Simulation summary

According to r2SCAN+rVV10//rev-vdW-DF2, an adlayer of EtCp on Ni/Si-terminated NiSi(010) (axes b < a < c) (slab cell with a surface area of 1.73 nm²) (remark: not checked against measurements) has an average formation energy per adsorbate at a coverage of 4.6 nm⁻², relative to gas-phase CH4 and H2 of 7.43 eV.
At the r2SCAN+rVV10//rev-vdW-DF2 level, O adlayer on the mixed Al/Ni-terminated NiAl(110) surface (slab cell with a surface area of 0.94 nm²) (remark: not checked against measurements) shows a mean formation energy per adsorbate at 1.1 per nm², against O2(g) of -3.32 eV, a mean formation energy per adsorbate at 4.3 per nm², against O2(g) of -3.70 eV and a mean formation energy per adsorbate at 8.5 per nm², against O2(g) of -3.69 eV.